DFT results

r2SCAN+rVV10 run on delafossite CuAlO2 in R-3m, Ti_Al, 1 of 16 replaced (remark: doubtful: it includes the strain energy of another functional's geometry) finished: substitution energy = 1.37 eV
r2SCAN meta-GGA run on orthorhombic SrPb2Se3 in Immm finished: bulk modulus = 49 GPa
GGA-PBEsol run on CrRh2Te4 in C2/m, (110) surface, 3.8 Å film finished: density of states within about 0.2 eV of the Fermi level = 0.565 states/eV per atom, spin polarisation near the Fermi level = 2.28 %, largest spin moment on one atom = 3.167 μB
r2SCAN meta-GGA run on orthorhombic MgTe in Cmc2_1 finished: elastic Debye temperature = 196.0 K
r2SCAN meta-GGA run on hexagonal Mg3In in P6_3/mmc, neutral Va_Mg, 24-atom host supercell finished: density of states within about 0.4 eV of the Fermi level = 0.375 states/eV per atom
r2SCAN meta-GGA run on orthorhombic SrAuSn2 (001) in Cmcm, 4.6-Å-thick slab finished: mean distance to the nearest neighbour = 2.841 Å, distance between the film's outermost nuclei = 2.518 Å, shortest distance between two atoms = 2.705 Å
GGA-PBEsol run on scheelite-type BaMoO4, Fe_Mo, 1 of 4 replaced finished: net spin moment of the cell = 2 μB, largest spin moment on one atom = 1.230 μB
r2SCAN+rVV10 run on rhombohedral Pt6Zn8Al (10-11) in R-3, 11.7-Å-thick slab finished: surface energy = 1.62 J/m2